First-principles data

PET-OMat-S (machine-learned potential) predicts that ordered PtGe0.125Si0.875 in Pm, No. 6 has a formation energy from the elements of -0.64 eV atom⁻¹.
DFT (PBE) gives C4Lu3Ni11 in P6/mmm, No. 191 a formation energy from the elements of -0.16 eV atom⁻¹.